Simulation summary

Calculations on wurtzite ZnO with Ti on 2.08% of the cation sites and compensating vacancies on 2.08% of the cation sites (stress-free, one quasi-random Zn46TiO48 cell) with r²SCAN+rVV10 yield an average Born effective charge of Zn perpendicular to the c axis of 2.08 e, an average Born effective charge of Zn along the c axis of 2.13 e, an average Born effective charge of Ti perpendicular to the c axis of 3.60 e, an average Born effective charge of Ti along the c axis of 3.88 e, an average Born effective charge of O perpendicular to the c axis of -2.07 e and an average Born effective charge of O along the c axis of -2.12 e. Calculations on rutile TiO2 with 2 Al for Ti and 1 O vacancy in 8 formula units (lowest arrangement found, (101) film at 0% biaxial strain, space group Cm, the ideal rutile cell's axes, single domain at 0 K and fixed strain) with LDA (remark: the same calculation in r2SCAN+rVV10 missed its lab check; undoped rutile TiO2 comes out much too soft) yield a minimum eigenvalue of the total (electronic + ionic) dielectric tensor of 27.8, an intermediate principal static dielectric constant of 34.4 and a maximum principal static relative permittivity of 67.4. With rev-vdW-DF2, we obtain for CH3I adsorbed on Mo(321) (remark: this method missed its lab check) a ΔE_ads (negative for stable adsorption) of -1.31 eV and a formation energy relative to CH4(g), HI(g) and H2(g) of -0.65 eV. Calculations on the gas-phase reaction Fe(CO)4(thf) → Fe(CO)3(thf) + CO (thf: tetrahydrofuran) with r²SCAN-D4//PBE0-D3(BJ) (remark: this method missed its lab check; a ground state's spin is unsure) yield a BDE at 298 K of 137.4 kJ mol⁻¹. Calculations on the reaction B2H6 → B2H5* + H* (in which further bonds part too, opening one of the surface's Si-O bonds) on dried a-SiO2 with strained, exposed Si sites and 1.4 free OH/nm² (A = 1.45 nm² per cell) with rev-vdW-DF2//r²SCAN+rVV10 (remark: r2SCAN+rVV10 missed its lab check on barriers; one patch of a glass that a learned potential made; the slab has a lower form) yield an activation barrier relative to the adsorbed state of 0.57 eV and a transition-state energy relative to the separated reactants of 0.19 eV. Calculations on a surface Si atom (bonded to 4 Ni and Si, and to N of the adsorbate; level with the adsorbate-free surface's top heavy atom) beside intact adsorbed NO on bare, unpassivated NiSi(010) (space group No. 62, Pnma setting, b shortest) (θ = 0.89 nm⁻²) with r²SCAN on r²SCAN+rVV10 geometries (remark: the thin slab distorts; the surface is metastable, as it has a lower form; at best metastable, as a reacted form is lower) yield a Si Bader charge (ground state) of 1.12 e and a final-state Bader charge of Si, including the core-hole charge of 0.41 e. With HSE06, we obtain for an ordinary near-interface As–As bond in Al2O3/In0.5Ga0.5As(001) (As-terminated substrate) (1.2 Å into the In0.5Ga0.5As from interface 1, the upper As-terminated (001) face of In0.5Ga0.5As against Al2O3, at a site bonded to 1 As + 1 Ga + 1 In) (remark: one site in one model; one charge is only metastable; this method missed its lab check; includes rebonding) a Franck–Condon (vertical) charge transition level, +1 → 0, above the In0.5Ga0.5As valence band edge of 0.45 eV, a lattice relaxation energy following the vertical +1 → 0 transition of 0.63 eV and a mass-weighted structural difference between the equilibrium geometries in charge states +1 and 0 of 13.7 amu^½ Å. Calculations on the gas-phase reaction Cu(hfac)(vtms) + H2 → CuH(vtms) + Hhfac (hfac: hexafluoroacetylacetonato, vtms: vinyltrimethylsilane) with transition-state theory on ωB97M-V (remark: not checked against measurements; the saddle lies below the separated products; oxidative addition wasn't searched) yield a log10 of the reaction frequency per molecule (s⁻¹) in 100 Pa of co-reactant at 200 °C of -9.2, a log10 of the reaction frequency per molecule (s⁻¹) in 100 Pa of co-reactant at 300 °C of -6.9 and a log10 of the reaction frequency per molecule (s⁻¹) in 100 Pa of co-reactant at 400 °C of -5.3. Calculations on an isolated Ru adatom on 2 ML of pseudomorphic Cu on Rh(111) with transition-state theory on RPBE (remark: not checked against measurements; the search for paths was incomplete; the added element's arrangement is assumed; the prefactor is assumed, and may be tenfold off; only a scale, as the barrier is under 3 kT) yield a hop frequency per pathway in the easiest direction at 25 °C of 1.8e+12 s⁻¹, a hop frequency per pathway in the easiest direction at 100 °C of 2.9e+12 s⁻¹, a hop frequency per pathway in the easiest direction at 250 °C of 5.4e+12 s⁻¹ and a hop frequency per pathway in the easiest direction at 400 °C of 8.1e+12 s⁻¹. Calculations on the reaction La* + F* + iPrOH(g) → La(OiPr)* + HF(g) at a top La atom (originally bonded to 9 F) on (0001) facet of LaF3 (surface area of 1.33 nm² per cell) with HSE06-D3(BJ)//r²SCAN+rVV10 (remark: not checked against measurements) yield a reaction energy of ligand uptake of 0.26 eV. Calculations on one NO molecule in a-SiOCN (11 at.% H, Si40O40N18C10H14 supercell) (at one cell's bottleneck, in a ring of 9 Si, 2 C, 4 N and 3 O atoms, centred 1.96 Å from the nearest atom of the undisturbed glass, closest contact N to H 2.33 Å) with r²SCAN on r²SCAN+rVV10 geometries (remark: not checked against measurements; the glass is a bond-switching model; the search can miss sites where the gas takes an electron or reacts) yield an activation energy of permeability (peak of the lowest-barrier path across the glass, gas-phase reference) of 1.01 eV and a diffusion energy barrier ΔE_diff (top of the easiest pathway through the glass, with the lowest-energy site as zero) of 1.18 eV. With HSE06, we obtain for a C–H defect pair (C_O–H_i) in monoclinic HfO2 in P2_1/c (charge 0, spin 1/2, on the O site with 3 Hf at a mean 2.08 Å, about C1 symmetry, nucleus: O with 4 Hf at 2.12 to 2.25 Å, 2.62 Å from the atom with the most spin) (remark: this charge is never the stable one) a ¹⁷O A-tensor eigenvalue of smallest magnitude of -3.68 MHz, a principal component of A(¹⁷O) with the second-largest magnitude of -3.80 MHz, a largest-magnitude principal value of the ¹⁷O hyperfine tensor of -15.0 MHz and a core-polarization contribution to the ¹⁷O isotropic hyperfine coupling constant of 2.76 MHz.